Relaxed structures from a DFT study of the reaction Ni(dmap)2* → Ni(dmap)* + dmap* on Ni/Si-terminated NiSi(111) precovered with 5.2 Cl per nm²

They can include metastable forms and reference structures, such as a clean host or a free molecule. Learned potentials proposed many of the starting structures, and made any amorphous part.

A slab (Cl8Ni56Si64), relaxed in rev-vdW-DF2 with the first 68 atoms held:
128
Lattice="12.7812 0 0 -2.3901 12.0786 0 0 0 27.5" pbc="T T F"
Si 12.391 1.375 6
Si 5.402 4.395 6
Si 11.195 7.415 6
Si 4.207 10.434 6
Ni 7.761 0.351 6.214
Ni 0.773 3.371 6.214
Ni 6.566 6.391 6.214
Ni -0.422 9.41 6.214
Si 2.795 2.331 6.349
Si 8.588 5.351 6.349
Si 1.6 8.37 6.349
Si 7.393 11.39 6.349
Si 8.068 2.721 6.425
Si 1.08 5.741 6.425
Si 6.873 8.76 6.425
Si -0.115 11.78 6.425
Ni 10.09 1.681 6.56
Ni 3.102 4.701 6.56
Ni 8.895 7.721 6.56
Ni 1.907 10.74 6.56
Si 5.46 0.657 6.774
Si 11.253 3.677 6.774
Si 4.265 6.697 6.774
Si 10.058 9.716 6.774
Ni 4.741 2.824 7.511
Ni 10.534 5.844 7.511
Ni 3.546 8.863 7.511
Ni 9.339 11.883 7.511
Ni 1.213 1.257 7.78
Ni 7.007 4.277 7.78
Ni 0.018 7.296 7.78
Ni 5.811 10.316 7.78
Si 7.483 0.404 8.517
Si 0.494 3.424 8.517
Si 6.288 6.443 8.517
Si -0.701 9.463 8.517
Ni 8.646 2.4 8.731
Ni 1.658 5.42 8.731
Ni 7.451 8.439 8.731
Ni 0.463 11.459 8.731
Si 10.668 1.36 8.866
Si 3.16 1.75 8.942
Si 3.68 4.379 8.866
Si 8.953 4.77 8.942
Si 9.473 7.399 8.866
Si 1.965 7.789 8.942
Si 2.485 10.419 8.866
Si 7.758 10.809 8.942
Ni 5.182 0.71 9.077
Ni 10.975 3.73 9.077
Ni 3.987 6.749 9.077
Ni 9.78 9.769 9.077
Si 6.345 2.706 9.291
Si -0.643 5.725 9.291
Si 5.15 8.745 9.291
Si -1.838 11.765 9.291
Ni -0.167 1.853 10.028
Ni 5.627 4.873 10.028
Ni -1.362 7.892 10.028
Ni 4.432 10.912 10.028
Ni 9.087 0.286 10.296
Ni 2.099 3.305 10.296
Ni 7.892 6.325 10.296
Ni 0.903 9.345 10.296
Si 8.368 2.453 11.033
Si 1.38 5.472 11.033
Si 7.173 8.492 11.033
Si 0.185 11.512 11.033
Ni 9.549 4.479 11.222
Ni 2.568 7.503 11.248
Ni 8.348 10.475 11.165
Ni 3.726 1.449 11.281
Si 5.739 0.383 11.396
Si 11.553 3.394 11.408
Si 4.037 3.821 11.405
Si 4.585 6.444 11.409
Si 9.836 6.829 11.434
Si 10.349 9.432 11.424
Si 2.851 9.866 11.408
Si 11.025 0.764 11.486
Ni -2.138 11.786 11.549
Ni 6.082 2.758 11.594
Ni -0.912 5.766 11.562
Ni 4.9 8.807 11.583
Si 0.273 7.751 11.737
Si 1.408 1.741 11.805
Si 7.241 4.75 11.759
Si 6.074 10.795 11.803
Ni 7.645 0.897 12.611
Ni 0.679 3.955 12.595
Ni -0.575 9.967 12.717
Ni 9.92 2.322 12.806
Ni 2.98 5.356 12.83
Ni 6.427 6.949 12.771
Ni 8.752 8.361 12.845
Ni 1.764 11.383 12.849
Si 8.132 10.483 13.521
Ni 4.48 3.414 13.578
Si 9.281 4.403 13.565
Ni 10.345 6.451 13.633
Si 2.228 7.385 13.616
Ni 3.293 9.491 13.585
Ni 11.565 0.501 13.738
Si 3.379 1.326 13.656
Ni 6.87 4.55 13.907
Ni -0.142 7.591 13.87
Si -1.538 11.653 13.857
Ni 1.065 1.771 14.021
Si 6.276 2.189 13.98
Si 11.833 2.865 13.985
Si 5.142 8.364 13.985
Ni 5.668 10.73 13.978
Si 10.643 8.718 14.102
Si 9.33 0.545 14.194
Si 2.335 3.623 14.217
Si -0.586 5.297 14.204
Si 4.843 5.692 14.155
Si 1.115 9.576 14.236
Si 3.591 11.792 14.243
Si 8.149 6.556 14.265
Cl 7.152 3.076 15.805
Cl 5.931 9.289 15.828
Cl 10.308 9.364 16.082
Cl 0.206 5.39 16.187
Cl 4.5 5.91 16.232
Cl 8.061 6.687 16.335
Cl 0.885 9.707 16.292
Cl 3.423 11.956 16.346
